DFT-PBEsol gives Li3BiS4 (I-42m) (remark: doubtful) a conduction-band effective mass of 0.68 mₑ.
DFT-PBEsol predicts that Cs2 P1 Rb1 (Fm-3m) has a conduction-band effective mass of 0.18 mₑ.